Simulation summary

Calculations on orthorhombic SnGe (tin germanide) (Pmma, #51) (at 6 GPa) with LDA yield a calculated band gap of 0.00 eV.